According to r²SCAN, rhombohedral zinc silicofluoride (R-3) (remark: without LO-TO splitting) has a top optical phonon of 708 cm⁻¹.